Relaxed structures from a DFT study of Ir on Si's site at the Frank partial of interstitial type in Si (Fd-3m)

They can include metastable forms and reference structures, such as a clean host or a free molecule. Learned potentials proposed many of the starting structures, and made any amorphous part.

The defect in the dipole's cell (IrSi623, charge +1), relaxed in r2SCAN:
624
Lattice="20.0514 -20.3168 -0.0005 20.2121 20.3168 -0.0013 0 0 15.3992" pbc="T T T"
Si 25.358 -12.397 0.013
Si 25.38 -10.052 0.04
Si 18.662 -9.749 0.02
Si 14.131 -9.147 0.014
Si 20.914 -9.001 0.031
Si 14.149 -6.758 0.045
Si 23.338 5.92 0.045
Si 25.567 6.807 0.025
Si 18.801 9.017 0.029
Si 21.048 9.771 0.01
Si 14.323 10.045 0.048
Si 14.333 12.389 0.02
Si 27.667 -9.529 0.074
Si 27.671 -7.144 0.074
Si 20.951 -6.647 0.059
Si 29.936 -6.569 0.064
Si 23.237 -5.958 0.065
Si 16.387 -5.89 0.061
Si 29.965 -4.176 0.062
Si 23.308 -3.576 0.086
Si 16.403 -3.512 0.104
Si 25.62 -2.881 0.088
Si 11.807 -2.809 0.118
Si 18.685 -2.734 0.103
Si 25.712 -0.449 0.125
Si 21.025 0.38 0.147
Si 21.056 2.752 0.096
Si 27.879 2.988 0.082
Si 23.332 3.538 0.081
Si 16.46 3.598 0.118
Si 16.501 5.973 0.082
Si 9.776 6.549 0.117
Si 18.779 6.665 0.061
Si 12.043 7.125 0.099
Si 12.041 9.505 0.076
Si 18.742 -0.364 0.163
Si 27.951 0.549 0.239
Si 14.171 2.887 0.15
Si 9.753 4.153 0.168
Si 14.183 0.469 0.265
Si 11.916 -0.296 0.423
Si 8.276 -1.336 1.478
Si 5.987 -1.137 1.61
Si 31.393 1.41 1.581
Si 33.607 -1.108 1.716
Si 5.925 1.125 1.671
Si 33.659 1.167 1.749
Si 19.703 -19.147 1.79
Si 6.38 -4.76 1.848
Si 8.5 -3.63 1.845
Si 35.734 -1.945 1.785
Si 3.81 1.952 1.764
Si 37.764 1.981 1.792
Si 22.118 16.01 1.846
Si 22.048 18.351 1.755
Si 19.895 19.157 1.786
Si 24.106 -16.066 1.883
Si 17.546 -15.992 1.871
Si 19.743 -15.203 1.879
Si 26.439 -13.257 1.938
Si 13.102 -13.166 1.892
Si 19.753 -12.871 1.911
Si 15.282 -12.206 1.908
Si 21.989 -12.145 1.923
Si 15.291 -9.852 1.935
Si 10.817 -9.554 1.906
Si 17.52 -9.003 1.948
Si 10.864 -7.176 1.896
Si 33.32 -4.733 1.902
Si 35.613 -4.255 1.887
Si 31.225 3.719 1.871
Si 6.353 4.734 1.901
Si 33.323 4.83 1.873
Si 28.843 7.25 1.912
Si 22.198 9.035 1.937
Si 28.892 9.627 1.904
Si 24.424 9.899 1.921
Si 17.703 12.149 1.92
Si 24.429 12.255 1.889
Si 19.935 12.882 1.901
Si 26.613 13.23 1.873
Si 13.25 13.256 1.941
Si 19.926 15.213 1.868
Si 28.743 -10.451 2.005
Si 22.019 -9.808 1.953
Si 24.296 -9.183 1.966
Si 31.002 -7.507 1.989
Si 24.329 -6.819 1.989
Si 17.543 -6.642 1.98
Si 26.611 -6.208 2
Si 12.99 -6.021 1.973
Si 19.809 -5.87 1.987
Si 26.675 -3.801 2.017
Si 12.979 -3.588 2.032
Si 19.854 -3.506 2.016
Si 28.962 -3.196 2.041
Si 22.154 -2.778 2.014
Si 15.244 -2.734 2.036
Si 22.227 -0.403 2.046
Si 17.609 2.795 2.043
Si 24.502 2.763 2.006
Si 19.899 3.528 2.018
Si 26.73 3.678 2.023
Si 19.924 5.892 1.987
Si 26.723 6.101 1.964
Si 13.11 6.194 2.028
Si 22.185 6.672 1.968
Si 15.391 6.816 2.004
Si 8.693 7.486 2.026
Si 15.412 9.18 1.973
Si 17.686 9.813 1.952
Si 10.958 10.43 1.998
Si 29.163 -0.772 2.125
Si 17.594 0.42 2.095
Si 24.534 0.361 2.055
Si 10.789 3.148 2.127
Si 13.072 3.788 2.067
Si 15.321 -0.341 2.16
Si 10.867 0.711 2.426
Si 8.806 -0.067 3.341
Si 30.934 0.188 3.505
Si 5.004 -1.923 3.558
Si 7.126 1.593 3.591
Si 20.709 -18.346 3.726
Si 32.523 -1.564 3.703
Si 2.844 -1.159 3.671
Si 36.772 -1.146 3.706
Si 2.802 1.155 3.692
Si 36.784 1.171 3.725
Si 34.64 1.955 3.671
Si 18.868 18.353 3.709
Si 20.814 -16.003 3.801
Si 23.035 -15.268 3.811
Si 16.462 -15.217 3.804
Si 23.075 -12.953 3.845
Si 16.437 -12.894 3.832
Si 18.65 -12.092 3.841
Si 11.969 -10.21 3.831
Si 9.712 -6.529 3.812
Si 5.173 -4.213 3.764
Si 9.729 -4.138 3.794
Si 32.263 -3.87 3.831
Si 7.435 3.877 3.823
Si 29.996 4.205 3.808
Si 34.505 4.253 3.797
Si 30.004 6.592 3.82
Si 32.137 7.743 3.82
Si 27.741 10.267 3.831
Si 21.049 12.112 3.828
Si 27.787 12.632 3.805
Si 23.259 12.926 3.811
Si 16.611 12.952 3.842
Si 23.217 15.247 3.776
Si 16.636 15.267 3.811
Si 18.849 16.01 3.789
Si 25.356 -12.398 3.864
Si 25.377 -10.054 3.89
Si 18.661 -9.75 3.871
Si 27.663 -9.53 3.926
Si 14.131 -9.15 3.863
Si 20.911 -9.004 3.881
Si 27.666 -7.147 3.928
Si 14.15 -6.76 3.894
Si 20.945 -6.651 3.909
Si 29.935 -6.584 3.935
Si 23.227 -5.965 3.916
Si 16.389 -5.89 3.909
Si 23.287 -3.586 3.939
Si 25.582 -2.885 3.941
Si 18.692 -2.734 3.946
Si 21.06 2.751 3.942
Si 27.949 2.859 3.907
Si 23.336 3.533 3.927
Si 23.339 5.917 3.894
Si 16.501 5.972 3.93
Si 18.78 6.665 3.909
Si 25.564 6.815 3.887
Si 12.042 7.128 3.947
Si 18.802 9.016 3.878
Si 25.58 9.203 3.853
Si 12.04 9.51 3.922
Si 21.048 9.771 3.86
Si 14.324 10.044 3.895
Si 14.334 12.389 3.862
Si 29.956 -4.192 3.956
Si 16.406 -3.511 3.951
Si 11.807 -2.81 3.968
Si 25.666 -0.461 3.998
Si 18.759 -0.364 3.998
Si 27.983 0.319 4.024
Si 21.053 0.378 3.97
Si 14.172 2.886 3.998
Si 16.46 3.597 3.966
Si 9.752 4.153 4.018
Si 9.775 6.55 3.966
Si 14.183 0.467 4.111
Si 11.916 -0.298 4.271
Si 8.271 -1.337 5.329
Si 5.98 -1.136 5.463
Si 5.921 1.125 5.523
Si 31.374 1.389 5.512
Si 33.714 -1.103 5.63
Si 33.657 1.161 5.575
Si 3.805 1.95 5.619
Si 22.04 18.352 5.604
Si 19.885 19.158 5.636
Si 19.698 -19.147 5.66
Si 24.103 -16.067 5.734
Si 17.544 -15.994 5.726
Si 19.742 -15.206 5.732
Si 13.089 -13.186 5.746
Si 10.865 -7.182 5.745
Si 6.379 -4.758 5.7
Si 35.622 -4.255 5.737
Si 8.499 -3.629 5.696
Si 35.818 -1.95 5.655
Si 37.759 1.978 5.671
Si 31.193 3.697 5.733
Si 33.313 4.806 5.734
Si 24.427 12.259 5.742
Si 19.935 12.883 5.75
Si 26.611 13.232 5.726
Si 19.927 15.215 5.717
Si 22.118 16.012 5.696
Si 26.437 -13.259 5.788
Si 19.751 -12.873 5.763
Si 15.272 -12.218 5.761
Si 21.987 -12.148 5.774
Si 15.284 -9.862 5.787
Si 22.015 -9.811 5.804
Si 10.818 -9.562 5.755
Si 24.292 -9.187 5.817
Si 17.514 -9.01 5.799
Si 31.007 -7.52 5.848
Si 24.32 -6.823 5.84
Si 17.536 -6.649 5.83
Si 12.99 -6.024 5.822
Si 19.801 -5.877 5.837
Si 33.332 -4.746 5.752
Si 24.5 2.75 5.849
Si 26.755 3.612 5.833
Si 6.35 4.733 5.751
Si 19.924 5.891 5.835
Si 26.732 6.054 5.8
Si 22.185 6.671 5.817
Si 28.849 7.224 5.755
Si 22.197 9.034 5.787
Si 15.413 9.178 5.82
Si 28.896 9.606 5.751
Si 17.687 9.812 5.801
Si 24.421 9.903 5.775
Si 17.704 12.148 5.768
Si 13.255 13.244 5.788
Si 28.742 -10.454 5.855
Si 26.601 -6.21 5.853
Si 26.646 -3.801 5.868
Si 12.98 -3.589 5.881
Si 19.841 -3.513 5.867
Si 28.926 -3.169 5.899
Si 22.134 -2.785 5.865
Si 15.245 -2.735 5.883
Si 22.191 -0.409 5.899
Si 24.479 0.35 5.905
Si 17.599 0.419 5.933
Si 17.61 2.794 5.89
Si 19.898 3.526 5.864
Si 13.073 3.786 5.914
Si 13.112 6.191 5.873
Si 15.392 6.815 5.852
Si 8.692 7.483 5.875
Si 10.96 10.42 5.852
Si 15.325 -0.342 6.003
Si 10.79 3.147 5.976
Si 28.872 -0.719 6.13
Si 10.871 0.71 6.274
Si 8.811 -0.067 7.188
Si 30.819 0.044 7.32
Si 4.992 -1.921 7.411
Si 7.131 1.593 7.438
Si 32.51 -1.599 7.54
Si 2.828 -1.16 7.528
Si 2.8 1.153 7.55
Si 20.708 -18.349 7.59
Si 5.17 -4.209 7.615
Si 9.73 -4.14 7.642
Si 36.799 -1.144 7.588
Si 36.729 1.17 7.591
Si 34.559 1.935 7.553
Si 23.214 15.251 7.628
Si 18.851 16.01 7.641
Si 18.888 18.355 7.579
Si 20.812 -16.006 7.654
Si 23.033 -15.27 7.663
Si 16.454 -15.23 7.659
Si 23.072 -12.956 7.696
Si 16.426 -12.907 7.684
Si 25.354 -12.401 7.714
Si 18.641 -12.1 7.692
Si 11.964 -10.22 7.683
Si 25.374 -10.058 7.74
Si 18.654 -9.759 7.721
Si 14.126 -9.156 7.714
Si 20.903 -9.012 7.731
Si 14.146 -6.765 7.745
Si 9.713 -6.531 7.66
Si 32.257 -3.897 7.676
Si 7.436 3.876 7.671
Si 29.961 4.176 7.672
Si 34.493 4.236 7.659
Si 23.34 5.913 7.741
Si 29.994 6.571 7.678
Si 25.572 6.794 7.723
Si 32.127 7.73 7.673
Si 18.8 9.016 7.728
Si 25.585 9.188 7.696
Si 21.046 9.772 7.71
Si 14.327 10.039 7.743
Si 27.746 10.256 7.677
Si 21.046 12.114 7.679
Si 14.341 12.382 7.711
Si 27.79 12.624 7.653
Si 16.616 12.949 7.693
Si 23.255 12.93 7.662
Si 16.641 15.264 7.662
Si 27.66 -9.536 7.776
Si 27.659 -7.153 7.777
Si 20.933 -6.661 7.76
Si 29.926 -6.586 7.778
Si 23.213 -5.976 7.767
Si 16.383 -5.895 7.759
Si 29.942 -4.188 7.795
Si 23.261 -3.599 7.792
Si 16.4 -3.515 7.801
Si 25.547 -2.895 7.799
Si 11.809 -2.81 7.817
Si 18.682 -2.737 7.797
Si 18.739 -0.366 7.848
Si 21.02 0.377 7.82
Si 21.054 2.749 7.789
Si 27.898 2.83 7.777
Si 14.173 2.886 7.848
Si 23.332 3.531 7.769
Si 16.461 3.596 7.815
Si 16.501 5.972 7.78
Si 9.776 6.547 7.815
Si 18.78 6.664 7.758
Si 12.045 7.117 7.795
Si 12.046 9.494 7.768
Si 25.535 -0.473 7.885
Si 9.753 4.152 7.867
Si 27.792 0.298 7.972
Si 14.189 0.467 7.959
Si 11.921 -0.298 8.12
Si 8.275 -1.337 9.174
Si 5.985 -1.136 9.308
Si 5.931 1.125 9.372
Si 31.215 1.277 9.384
Si 19.675 -19.149 9.514
Si 6.38 -4.758 9.546
Si 8.501 -3.63 9.543
Si 35.791 -1.948 9.515
Si 33.674 -1.125 9.485
Si 33.531 1.133 9.459
Si 3.818 1.951 9.466
Si 37.726 1.97 9.531
Si 22.115 16.012 9.55
Si 22.032 18.353 9.47
Si 19.874 19.157 9.515
Si 24.106 -16.067 9.583
Si 17.538 -16.002 9.582
Si 19.737 -15.21 9.584
Si 26.438 -13.261 9.637
Si 13.074 -13.21 9.598
Si 19.746 -12.877 9.613
Si 15.259 -12.232 9.611
Si 21.983 -12.151 9.624
Si 15.277 -9.872 9.636
Si 10.815 -9.564 9.604
Si 17.507 -9.018 9.649
Si 10.864 -7.183 9.594
Si 33.34 -4.76 9.598
Si 35.623 -4.257 9.584
Si 31.162 3.62 9.584
Si 6.353 4.731 9.6
Si 33.285 4.773 9.589
Si 28.847 7.216 9.611
Si 22.197 9.033 9.635
Si 28.895 9.6 9.604
Si 24.422 9.899 9.615
Si 17.702 12.149 9.623
Si 24.428 12.256 9.586
Si 19.933 12.884 9.603
Si 13.259 13.232 9.635
Si 26.611 13.232 9.569
Si 19.924 15.216 9.572
Si 28.742 -10.459 9.704
Si 22.011 -9.815 9.654
Si 24.288 -9.192 9.667
Si 31.015 -7.546 9.675
Si 24.313 -6.828 9.69
Si 17.529 -6.655 9.681
Si 26.596 -6.219 9.704
Si 12.989 -6.025 9.673
Si 19.793 -5.883 9.688
Si 26.628 -3.809 9.717
Si 12.979 -3.59 9.732
Si 19.828 -3.519 9.72
Si 28.915 -3.194 9.74
Si 22.116 -2.79 9.721
Si 15.244 -2.735 9.736
Si 17.609 2.794 9.741
Si 24.473 2.752 9.704
Si 19.897 3.526 9.714
Si 26.729 3.615 9.694
Si 19.924 5.89 9.684
Si 26.724 6.055 9.652
Si 13.112 6.191 9.726
Si 22.185 6.67 9.664
Si 15.392 6.815 9.703
Si 8.692 7.48 9.725
Si 15.413 9.179 9.673
Si 17.686 9.812 9.653
Si 10.964 10.402 9.689
Si 22.131 -0.413 9.759
Si 17.598 0.419 9.79
Si 24.386 0.354 9.775
Si 10.791 3.146 9.826
Si 13.074 3.786 9.765
Si 15.324 -0.341 9.857
Si 28.782 -0.741 9.969
Si 10.873 0.71 10.123
Si 8.813 -0.07 11.037
Si 5.007 -1.925 11.257
Si 7.136 1.593 11.289
Si 20.719 -18.347 11.425
Si 32.496 -1.617 11.419
Si 2.848 -1.16 11.374
Si 30.711 -0.073 11.351
Si 2.811 1.153 11.391
Si 36.677 1.166 11.445
Si 34.489 1.914 11.419
Si 18.838 18.357 11.446
Si 20.818 -16.005 11.501
Si 23.036 -15.269 11.511
Si 16.44 -15.236 11.508
Si 23.073 -12.956 11.545
Si 16.421 -12.911 11.533
Si 18.637 -12.103 11.541
Si 11.964 -10.218 11.531
Si 9.712 -6.529 11.507
Si 5.173 -4.213 11.463
Si 9.73 -4.138 11.491
Si 32.272 -3.919 11.521
Si 36.73 -1.15 11.472
Si 7.438 3.876 11.521
Si 29.96 4.153 11.527
Si 34.477 4.222 11.512
Si 30 6.558 11.53
Si 32.124 7.732 11.522
Si 25.58 9.198 11.542
Si 27.741 10.266 11.52
Si 21.048 12.111 11.528
Si 27.787 12.631 11.499
Si 23.259 12.925 11.509
Si 16.609 12.953 11.547
Si 23.217 15.246 11.476
Si 16.633 15.269 11.517
Si 18.843 16.011 11.494
Si 25.354 -12.404 11.563
Si 25.373 -10.061 11.589
Si 18.652 -9.761 11.571
Si 27.658 -9.542 11.624
Si 14.126 -9.155 11.563
Si 20.902 -9.014 11.582
Si 27.663 -7.164 11.622
Si 14.146 -6.764 11.594
Si 20.932 -6.662 11.61
Si 29.94 -6.641 11.6
Si 23.211 -5.977 11.618
Si 16.383 -5.894 11.611
Si 29.97 -4.274 11.588
Si 23.256 -3.603 11.642
Si 25.538 -2.895 11.647
Si 21.048 2.751 11.644
Si 27.884 2.827 11.626
Si 23.322 3.537 11.626
Si 23.335 5.918 11.593
Si 16.501 5.972 11.631
Si 18.78 6.664 11.609
Si 25.562 6.809 11.567
Si 12.044 7.123 11.647
Si 18.801 9.016 11.579
Si 12.043 9.502 11.623
Si 21.048 9.77 11.559
Si 14.324 10.044 11.596
Si 14.334 12.388 11.571
Si 16.4 -3.515 11.654
Si 11.808 -2.809 11.667
Si 18.682 -2.737 11.653
Si 25.481 -0.474 11.718
Si 18.736 -0.365 11.712
Si 21.016 0.378 11.696
Si 14.173 2.887 11.699
Si 16.462 3.597 11.666
Si 9.754 4.152 11.717
Si 9.777 6.548 11.665
Si 27.712 0.293 11.796
Si 14.187 0.468 11.812
Si 11.92 -0.296 11.971
Si 8.279 -1.337 13.026
Si 5.99 -1.137 13.159
Si 5.932 1.124 13.22
Si 19.694 -19.15 13.342
Si 33.477 1.121 13.331
Si 3.818 1.952 13.312
Si 37.751 1.976 13.345
Si 22.046 18.349 13.307
Si 19.892 19.155 13.345
Si 24.107 -16.066 13.432
Si 17.547 -15.997 13.422
Si 19.744 -15.205 13.428
Si 13.078 -13.192 13.447
Si 10.863 -7.178 13.443
Si 6.381 -4.76 13.397
Si 35.608 -4.255 13.44
Si 8.501 -3.63 13.394
Si 35.685 -1.939 13.403
Si 33.53 -1.147 13.439
Si 29.215 -0.779 13.381
Si 33.277 4.791 13.435
Si 28.844 7.236 13.447
Si 28.892 9.616 13.443
Si 24.429 12.255 13.438
Si 26.612 13.231 13.42
Si 19.925 15.213 13.418
Si 22.117 16.008 13.397
Si 26.439 -13.26 13.487
Si 19.752 -12.872 13.46
Si 15.264 -12.223 13.46
Si 21.989 -12.145 13.472
Si 15.282 -9.864 13.486
Si 22.019 -9.808 13.503
Si 10.815 -9.557 13.451
Si 24.297 -9.183 13.515
Si 17.512 -9.012 13.499
Si 31.006 -7.529 13.542
Si 24.331 -6.816 13.535
Si 17.535 -6.65 13.531
Si 26.617 -6.202 13.547
Si 12.989 -6.022 13.522
Si 19.8 -5.878 13.54
Si 33.32 -4.741 13.475
Si 26.681 -3.787 13.542
Si 28.995 -3.221 13.472
Si 31.167 1.28 13.549
Si 31.158 3.65 13.454
Si 26.718 3.657 13.524
Si 6.354 4.732 13.45
Si 19.923 5.892 13.537
Si 26.721 6.085 13.493
Si 22.184 6.672 13.517
Si 22.198 9.034 13.487
Si 15.412 9.18 13.523
Si 17.686 9.812 13.502
Si 24.423 9.899 13.467
Si 10.96 10.415 13.549
Si 17.702 12.149 13.471
Si 19.935 12.881 13.45
Si 13.249 13.249 13.496
Si 28.742 -10.457 13.554
Si 12.978 -3.588 13.582
Si 19.839 -3.514 13.573
Si 22.132 -2.785 13.576
Si 15.243 -2.734 13.587
Si 22.165 -0.408 13.629
Si 17.592 0.42 13.647
Si 24.437 0.362 13.648
Si 17.608 2.795 13.594
Si 24.48 2.761 13.555
Si 19.896 3.528 13.57
Si 13.074 3.788 13.616
Si 13.111 6.193 13.577
Si 15.392 6.816 13.554
Si 8.693 7.481 13.575
Si 15.32 -0.341 13.71
Si 10.791 3.148 13.677
Si 10.871 0.712 13.974
Si 8.812 -0.068 14.889
Si 5.006 -1.924 15.106
Si 7.132 1.593 15.14
Si 2.846 -1.16 15.219
Si 2.809 1.153 15.236
Si 34.58 1.935 15.209
Si 20.719 -18.344 15.266
Si 20.818 -16.002 15.349
Si 16.457 -15.223 15.348
Si 5.173 -4.213 15.313
Si 9.729 -4.139 15.342
Si 32.147 -1.451 15.319
Si 36.777 -1.151 15.28
Ir 30.22 0.093 15.348
Si 36.746 1.166 15.262
Si 34.5 4.238 15.338
Si 23.217 15.246 15.326
Si 18.846 16.006 15.34
Si 18.872 18.35 15.271
Si 23.038 -15.266 15.36
Si 23.077 -12.951 15.394
Si 16.434 -12.898 15.378
Si 18.648 -12.092 15.388
Si 11.968 -10.201 15.38
Si 9.713 -6.529 15.359
Si 32.278 -3.803 15.387
Si 7.437 3.877 15.372
Si 29.97 4.252 15.385
Si 29.998 6.625 15.376
Si 32.135 7.756 15.372
Si 25.582 9.197 15.396
Si 27.744 10.263 15.372
Si 21.048 12.112 15.377
Si 27.788 12.629 15.35
Si 23.259 12.925 15.36
Si 16.61 12.951 15.394
Si 16.632 15.267 15.363
